Calculations on orthorhombic Mo$_{2}$NiRh (Pmm2) with DFT (r2SCAN) yield a density of states within about 0.2 eV of the Fermi level of 0.740 states/eV per atom, a mean Fermi velocity of 4.123 10⁵ m/s, a Drude plasma energy (mean over directions) of 5.572 eV and a resistivity times mean free path, ρλ (mean over directions) of 8.121 10⁻¹⁶ Ω m².
Calculations on orthorhombic Zr$_{2}$NbCo$_{6}$Sn$_{3}$ (Immm) with DFT-PBEsol yield a longitudinal speed of sound in a polycrystal of 5.387 km/s, a transverse speed of sound in a polycrystal of 2.711 km/s and an elastic Debye temperature of 369.8 K.
With optB88-vdW, we obtain for orthorhombic CrCu$_{5}$ (Cmmm) (remark: not the ground state) a net moment of 0.64 μB/atom.
Calculations on TiRhAs (P-62m) with WC (remark: doubtful: it includes the strain energy of another functional's geometry) yield an energy of formation of -0.86 eV/atom.
Calculations on tetragonal CuBiO$_{4}$ (I-4) with hybrid DFT (HSE06) yield a calculated band gap of 1.70 eV.
Calculations on Fr2PBr5 (I4mm) with DFT (r2SCAN) yield an energy of formation of -1.31 eV/atom.
Calculations on cubic Ca$_{3}$GaO (Pm-3m) with OFR2 yield a volume of 21.3 Å³/atom.
Calculations on tetragonal InNiSn (P4/nmm) with MS-B86bl (remark: doubtful: it includes the strain energy of another functional's geometry) yield an energy of formation of -0.14 eV/atom.